Calculated properties

r2SCAN+rVV10 predicts that the reaction [C6H6N]* + WCl5 → Cl* + [C6H6N]WCl4 at a full inhibitor layer of aniline (bound by aniline + OH* → C6H6N* + H2O; 4.5 per nm²) on amorphous Al2O3 with 7.2 OH/nm² (simulation cell cross-section 1.11 nm²) (remark: not checked against measurements; one patch of a glass that a learned potential made; the slab has a lower form; the top may be a constrained point on the way into the layer) has a ΔE‡ relative to the separated reactants of 1.86 eV and a surface reaction barrier starting from the adsorbed state of 2.31 eV.